Simulation summary

Q: What does DFT (PBEsol) give for the (11-20) surface of Ag2AuIn [P3m1] (7.5 Å film)?
A: The E_surf is 0.76 J/m2.

Q: What does PET-OMAD-S (machine-learned potential) give for the (1 0 1) facet of Pt4Au [I4/m] (thickness t = 10.0 Å)?
A: The E_surf is 1.94 J/m2.